Calculated properties

Task: estimate the r2SCAN result for LuBiO4 (P2/c).
Answer: shear modulus 32 GPa and Young's modulus 90 GPa

Q: What does r2SCAN+rVV10 give for the (310) surface of Cs (Im-3m)?
A: The work function is 2.00 eV.
In the lab, Cs (Im-3m) shows a work function of 1.9 eV (photoelectric).

Q: What does r2SCAN give for Ba2Zr2CdAl7 (P-3m1)?
A: The formation energy is -0.35 eV per atom.

Q: What does PBEsol give for SmPd2Pb (Pmma)?
A: The density is 11.00 g/cm³ and the states at Fermi level is 0.43 per eV per atom.